First-principles data

Heusler Cu₂ZrIn
functional: DFT-PBE
magnetic moment: 0.0 μB/atom

CsBi2F7 in C2/c
functional: DFT-r2SCAN
formation energy: -2.7 eV/atom

SrFe₂O₄ in P3̄1m
functional: DFT-r2SCAN
theoretical band gap: 2.8 eV

Sr₃Re₂O₉ in R3̄m
functional: DFT-r2SCAN
theoretical band gap: 0.0 eV

SbBr5 in P63/mmc
functional: DFT-HSE06
theoretical least direct gap: 1.09 eV

SiH₃Cl in Cmc2₁
functional: optB86b-vdW
magnetic moment: 0.0 μB/atom

CsNiCl3-type RbCoCl₃
functional: r²SCAN+U fit to orders
Curie-Weiss temperature by the fit to orders: -31 K

MnGeTe₂ in P4/nmm
functional: r²SCAN+rVV10
volume: 28 Å³/atom